## Ca1 O5 V2 [Pmmn, no. 59], In incorporated on the vanadium sublattice (In_V), 1-in-8 replacement
r2SCAN meta-GGA results
remark: not the ground state
lattice constant a: 3.595 Å
lattice constant b: 11.36 Å
lattice constant c: 4.979 Å
mean distance from the doped site to its nearest neighbour: 1.961 Å
change in volume per atom: 1.689 %

## Al1 Co1 Cu1 Ta1 [P4mm, no. 99]
r2SCAN meta-GGA results
lattice constant a: 2.817 Å
lattice constant c: 6.614 Å

## L12 TaCo3, Mn incorporated on the Ta sublattice (Mn_Ta), 1-in-8 replacement
r2SCAN meta-GGA results
lattice constant a: 3.617 Å
mean distance from the doped site to its 12 nearest neighbours: 2.517 Å
change in volume per atom: 1.412 %

## Al1 Ga1 Sc1 [P-6m2, no. 187], Cd incorporated on the Ga sublattice (Cd_Ga), 1-in-12 replacement
r2SCAN meta-GGA results
lattice constant a: 4.372 Å
lattice constant c: 3.244 Å
mean distance from the doped site to its 3 nearest neighbours: 2.565 Å
change in volume per atom: 1.034 %

## Ni2 Ti2 Zn3 [R-3m, no. 166]
r2SCAN meta-GGA results
lattice constant a: 4.227 Å
lattice constant c: 18.67 Å

## Ge1 Hf1 Ti1 [I4/mmm, no. 139]
r2SCAN meta-GGA results
lattice constant a: 3.781 Å
lattice constant c: 14.79 Å
density: 9.391 g/cm³
mean distance to the nearest neighbour: 2.717 Å
shortest distance between two atoms: 2.674 Å

## Mg1 Pb2 S1 Se2 [P3m1, no. 156]
r2SCAN meta-GGA results
lattice constant a: 4.126 Å
lattice constant c: 10.37 Å

## Pt5 Sb1 Si1 [P4/mmm, no. 123]
r2SCAN meta-GGA results
lattice constant a: 3.957 Å
lattice constant c: 7.213 Å
density: 16.55 g/cm³
mean distance to the nearest neighbour: 2.548 Å
mean distance from Sb to its 12 nearest neighbours: 2.888 Å

## Co1 Rh1 W2 [I4/mmm, no. 139], Ni incorporated on the Rh sublattice (Ni_Rh), 1-in-8 replacement
r2SCAN meta-GGA results
lattice constant a: 3.785 Å
lattice constant c: 7.644 Å
mean distance from the doped site to its 12 nearest neighbours: 2.659 Å
change in volume per atom: -0.700 %

## NbPt3 [I4/mmm]
r2SCAN meta-GGA results
lattice constant a: 3.939 Å
lattice constant c: 8.061 Å

## Co1 Fe4 Ga1 [P4/mmm, no. 123], Zn incorporated on the Ga sublattice (Zn_Ga), 1-in-4 replacement
r2SCAN meta-GGA results
lattice constant a: 2.937 Å
lattice constant c: 8.283 Å
mean distance from the doped site to its 14 nearest neighbours: 2.673 Å
change in volume per atom: -0.152 %

## TiCu2Al [Fm-3m], Cd substituting for Al, 1 in 8
r2SCAN meta-GGA results
lattice constant a: 6.002 Å
mean distance from the doped site to its 8 nearest neighbours: 2.669 Å
change in volume per atom: 1.054 %

## Hg3ZnTe4 [R3m], V substituting for Zn, 1 in 4
r2SCAN meta-GGA results
lattice constant a: 4.582 Å
lattice constant c: 44.72 Å
mean distance from the doped site to its 4 nearest neighbours: 2.738 Å
change in volume per atom: 0.413 %

## Ag9 In5 [P3m1, no. 156], Cd incorporated on the In sublattice (Cd_In) (site 4 of 5), with 6.67% cadmium
r2SCAN meta-GGA results
lattice constant a: 3.039 Å
lattice constant c: 35.48 Å
mean distance from the doped site to its 6 nearest neighbours: 3.148 Å
change in volume per atom: 0.051 %

## HfTaNbC3 [P3m1], Si substituting for C (site 5 of 6), 1 in 24
r2SCAN meta-GGA results
lattice constant a: 3.189 Å
lattice constant c: 16.07 Å
change in volume per atom: 2.051 %

## Ag1 Ge1 In1 S4 [I-4, no. 82], Al incorporated on the In sublattice (Al_In), 1-in-5 replacement
r2SCAN meta-GGA results
lattice constant a: 5.871 Å
lattice constant c: 9.896 Å
mean distance from the doped site to its 4 nearest neighbours: 2.271 Å
change in volume per atom: -1.881 %